Simulation summary

Compound; Symmetry; expt.; Method; Result
cubic perovskite BaO3Si; Pm-3m, cubic; BaO3Si (orthorhombic, P212121): density = 4.399 g/cm³ (298 K); r2SCAN meta-GGA; "density 6.50 g/cm³; energy above competing phases 527 meV/atom; cohesive energy 5.74 eV/atom"
C2Nb4Si; Cmcm, orthorhombic; -; r2SCAN meta-GGA; "density 7.37 g/cm³; energy above competing phases 53 meV/atom; cohesive energy 7.18 eV/atom; states at Fermi level 0.36 per eV per atom"
Sc2CuSe; Cmcm; -; r2SCAN meta-GGA; "density 5.05 g/cm³; energy above competing phases 19 meV/atom; cohesive energy 4.65 eV/atom; states at Fermi level 0.54 per eV per atom"
TeSe5; C2; -; rev-vdW-DF2; "density 5.46 g/cm³; energy above competing phases 3 meV/atom"
RbLuCdTe3; Cmcm; -; r2SCAN+rVV10; "density 6.09 g/cm³; energy above competing phases 7 meV/atom; cohesive energy 3.59 eV/atom"
c-AsB; -; density = 5.22 g/cm³ (zincblende, 300 K); r2SCAN+rVV10; "density 5.23 g/cm³; energy above competing phases 7 meV/atom; cohesive energy 4.80 eV/atom"
BiCuS2; Pnma; density = 6.38 g/cm³ (emplectite, 298 K, specific gravity); r2SCAN meta-GGA; "density 6.35 g/cm³; energy above competing phases -10 meV/atom; cohesive energy 3.38 eV/atom"
Al2Ca5; P21/m, monoclinic; -; r2SCAN meta-GGA; "density 1.86 g/cm³; energy above competing phases 22 meV/atom; cohesive energy 2.68 eV/atom; states at Fermi level 0.32 per eV per atom"